First-principles data

Formula, Symmetry, Theory, Density of states N(E) averaged over approximately EF ± 0.4 eV [states/eV per atom], G_VRH [GPa], VRH Young's modulus [GPa], Poisson's ratio (Hill), "Speed of sound (longitudinal, polycrystalline) [km/s]", Isotropic aggregate VS [km/s]
nickel(II) sulfide, "Fm-3m, #225", PBEsol, 0.681, 54.56, 146.7, 0.345, 6.208, 3.021